Simulation summary

DFT (r2SCAN) gives MgZnAsI (P3m1) an E_form of -0.65 eV per atom.

r2SCANh predicts that HgTi2O5 (P-1) has an E_form of -2.57 eV per atom.

r2SCAN+U gives BaMn3O4 (Pmmm) an E_form of -2.16 eV per atom.

r2SCAN+rVV10 predicts that Na2Pd3PtSe6 (P-3m1) has an E_form of -0.62 eV per atom.

DFT (r2SCAN) gives RbAlGeSiO6 (I41/a) an E_form of -2.65 eV per atom.

r2SCAN+rVV10 gives CsLiGaF5 (C2/c) an E_form of -3.09 eV per atom.

r2SCAN+rVV10 gives InSi2P (Pmn21) an E_form of -0.12 eV per atom.

DFT (r2SCAN) predicts that CuHgCdInTe4 (I-4) has an E_form of -0.37 eV per atom.

rev-vdW-DF2 predicts that HgCl2 (Cmce) has an E_form of -0.72 eV per atom. In experiments on HgCl2 (Pnma), the formation enthalpy is -230.1 kJ/mol (298.15 K).

DFT (r2SCAN) predicts that CrGeTaN4 (P4122) has an E_form of -0.77 eV per atom.

r2SCAN+U predicts that TlCu3O2 (I4/mmm) has an E_form of -0.59 eV per atom.

DFT (r2SCAN) predicts that GaBP2 (I-42d) has an E_form of -0.37 eV per atom.